- HBr adsorbed on bare bixbyite Y2O3(111), coverage 0.52 per nm², intact: HSE06-D3//r2SCAN+rVV10 (remark: not checked against measurements; at best metastable, as a reacted form is lower in r2SCAN+rVV10) E_slab+ads − E_slab − E_ads,free -0.55 eV
- non-crystalline Ga2O3, O atom (bonded to 3 Ga at 1.79 to 1.94 Å), defect-free, quenched sample 1: r2SCAN with semicore states (remark: such values missed their lab check; a learned potential made the glass) ¹⁷O NMR quadrupolar coupling parameter C_Q 5.02 MHz
- ligand exchange between [SiO(OH)3]⁻ and C6H8O7 yielding [Si(C6H6O7)(OH)3]⁻ and H2O in aqueous solution, ligand, in any protonation state: citrate: LC-ωPBE-D3(BJ)/SMD//B3LYP-D4 with no outer waters (remark: not checked against measurements, and ωB97M-V/SMD's mean absolute error on binding constants is 8.1 log units) logarithmic equilibrium constant log K at 25 °C 11.9
- silicon nitride wet-etch step in which aqueous H3O⁺ breaks the Si-N bond of the model cluster Si(NHSiH3)(NH2)2-NH2 by acid hydrolysis, 3 further explicit waters, etchant at 1 mol/L, associative path: ωB97M-V/SMD//B3LYP-D4 (remark: this method missed its lab check) Gibbs free energy of the product complex relative to the separated reactants at 25 °C -116.1 kJ mol⁻¹
- Si(100)-(2×1):H with one H per dimer atom, etch step (*Si)SiBr3 + HBr(g) → *SiH + SiBr4(g) (HBr breaking the last Si-Si back bond; once the site has reacted with 2 HBr), 1.18 nm² cell: RPBE//r2SCAN+rVV10 (remark: not checked against measurements) reactant adsorption energy (negative if bound) 0.07 eV
- dehydrated a-SiO2 surface carrying free OH groups (1.4 per nm²) alongside strained, exposed Si atoms, C atom (bonded to H, O and C) of intact adsorbed benzaldehyde, coverage 0.69 per nm²: HSE06 ΔSCF on r2SCAN+rVV10 geometries (remark: not checked against measurements; one small patch, and a learned potential made the glass; the surface is metastable, as it has a lower form; at best metastable, as a reacted form is lower; less sure, as electrons probably drifted into a level that the hole pulls down) core-level C 1s binding-energy shift (relative to C bonded to H, O and C in gaseous benzaldehyde) 0.80 eV
- amorphous InGaO_x (In/Ga = 3/1), Ga atom (bonded to 5 O; 3.76 Å from the defect) at interstitial H (charge +1; as a hydroxyl; nearest metals In at 2.8 Å, Ga at 2.9 Å, In at 2.9 Å, In at 3.1 Å and In at 3.1 Å): LAK on r2SCAN geometries (remark: such values missed their lab check; a learned potential made the glass; includes a lasting rearrangement of the glass) ⁷¹Ga NMR quadrupolar coupling parameter C_Q -12.2 MHz
- monoclinic IGZO (InGaZnO4) (P2/m), point defect V_Zn, with its cations ordered, net spin 0 μB at charge 0 and 1 μB at charge -1, in a metastable form at charge 0: HISS (remark: one charge is never the lowest (negative U); may be a broken-symmetry spin state; the carrier changes its orbital on the way; from an extrapolated curve; such barriers missed their lab check, and real ones can be far lower) classical barrier for hole capture at charge state -1 (configuration-coordinate diagram) 0.00 eV